| formula | case | theory | shortest Mo–W interatomic distance [Å] | min. Mo-Mo interatomic distance, d_min [Å] | Bader charge on the molybdenum solute [e] | extra boundary-normal displacement of the grains compared with the clean boundary (positive = expansion) [Å] |
|---|---|---|---|---|---|---|
| Mo at the Σ3 symmetric tilt GB (coherent twin, plane (112), axis [1-10]) in bcc W | sitting substitutionally on W positions, solute excess counted as 8.13 solute atoms per nm² | r2SCAN meta-GGA | 2.70 | 2.74 | 0.12 | -0.02 |